Task: estimate the LDA result for IrBaGeO6 (P312, trigonal) (remark: not the ground state; doubtful: it includes the strain energy of another functional's geometry).
Answer: formation energy -1.87 eV per atom

Q: What does PBEsol give for CrB-type YGe?
A: The formation energy is -0.98 eV per atom.